When a Ga atom (bonded to 5 O; 3.96 Å from the defect) at an O vacancy (charge +2; the missing O was bonded to 2 In, 1 Ga and 1 Zn; nearest metals Zn at 2.5 Å, In at 2.5 Å, Ga at 2.7 Å, In at 2.8 Å and Zn at 3.1 Å) in glassy InGaZnO4 is calculated with HSE06 on r²SCAN geometries (remark: such values missed their lab check; a learned potential made the glass), the nuclear quadrupole coupling constant C_Q of ⁷¹Ga is -5.4 MHz.